Simulation summary

PET-OMat-S (machine-learned potential) run on In4AlN2Sb3 (R3m) finished: lowest optical-branch frequency at the BZ center (negative for an imaginary mode) = 21.39 1/cm
vdW-DF2 run on trigonal Mg₂Al₂Te₄Se (P3̄m1, no. 164), uniaxial strain ε = -1% along [11̄00] finished: lowest optical-branch frequency at the BZ center (negative for an imaginary mode) = -35.99 1/cm
rVV10 run on tetragonal NaH₂N (P4̄2₁m, no. 113), -0.5% equibiaxial strain in (001) finished: lowest optical-branch frequency at the BZ center (negative for an imaginary mode) = 137.3 1/cm
HSE06+D3 run on cinnabar (HgS), [0001], [11̄00] shear strain component = +1.5% finished: lowest optical-branch frequency at the BZ center (negative for an imaginary mode) = 32.57 1/cm
DFT-PBEsol run on tetragonal YCo₂Si₂ (I4/mmm, no. 139) finished: lowest optical-branch frequency at the BZ center (negative for an imaginary mode) = 177.3 1/cm
DFT-PBEsol run on orthorhombic CaYPt₂ (Amm2, no. 38) finished: lowest optical-branch frequency at the BZ center (negative for an imaginary mode) = 73.41 1/cm, electron-phonon mass enhancement parameter λ = 0.202, conduction-electron mean free path at 300 K = 13.31 nm
r²SCAN+D3(BJ) run on trigonal HfPtS₄ (P3̄m1, no. 164), -1% equibiaxial strain in (0001) finished: lowest optical-branch frequency at the BZ center (negative for an imaginary mode) = 26.96 1/cm
DFT-r2SCAN run on Ba2ZnO2Cl2 (C2/m) finished: lowest optical-branch frequency at the BZ center (negative for an imaginary mode) = 77.98 1/cm, mean clamped-ion dielectric constant = 3.274, long-wavelength index of refraction (isotropic average) = 1.809
CHGNet 0.3.0 (machine-learned potential) run on cubic MoSnO₄ (P2₁3, no. 198) finished: lowest optical-branch frequency at the BZ center (negative for an imaginary mode) = -36.83 1/cm
PET-OMAD-S (machine-learned potential) run on orthorhombic ordered SnSe₁.₅S₀.₅ (Fmm2, no. 42) finished: lowest optical-branch frequency at the BZ center (negative for an imaginary mode) = -89.24 1/cm
DFT-r2SCAN run on Mg4ZnCdO6 (C2/m) finished: lowest optical-branch frequency at the BZ center (negative for an imaginary mode) = 115.6 1/cm, mean clamped-ion dielectric constant = 3.611, long-wavelength index of refraction (isotropic average) = 1.900
MACE-MPA-0 (machine-learned potential) run on monoclinic GePtO₄ (P2/m, no. 10) (remark: doubtful) finished: lowest optical-branch frequency at the BZ center (negative for an imaginary mode) = 74.63 1/cm